bare 4H-SiC(11-20), S atom (bonded to H and C, and to Si of the surface) of intact adsorbed EtSH, coverage 0.93 per nm² by r²SCAN on r²SCAN+rVV10 geometries (remark: at best metastable, as a reacted form is lower) -> initial-state Bader charge of S (no core hole) -0.08 e, Bader charge of S with the core hole (hole charge included) -0.17 e, screening electrons gained by the adsorbate with the core hole (Bader count, which overstates charge transfer) 0.34
α-cristobalite SiO2 (101) with silanol number α_OH = 4.9 nm⁻² (single silanols), S atom (in C2H6OSSb; bonded to H and Sb) of the adsorbed product of the step O-Sb(OEt)2* + H2S → O-Sb(OEt)(SH)* + EtOH (earlier: Sb(OEt)3 binds at O-H and loses OEt as EtOH), coverage 0.61 per nm² by r²SCAN on r²SCAN+rVV10 geometries (remark: the product may have lower forms; less sure, as electrons probably drifted into a level that the hole pulls down) -> Bader charge of S with the core hole (hole charge included) -0.22 e, screening electrons gained by the adsorbate with the core hole (Bader count, which overstates charge transfer) 0.13
monoclinic hafnium oxide, sulfur–yttrium complex (S_O–Y_Hf), charge +1, on the O site with 3 Hf at 2.04 to 2.14 Å, atom: S with 1 O at 1.71 Å, 3 Hf at 2.51 to 2.67 Å and 1 Y at 2.71 Å, part of the defect by DFT-r2SCAN -> ground-state partial charge on sulfur from Bader analysis -0.14 e
tantalum nitride (space group P-6m2), sulfur trapped by the nitrogen vacancy, S next to 6 Ta and 8 N by DFT-r2SCAN -> S Bader charge -1.28 e, QTAIM atomic basin volume of S 13.7 Å3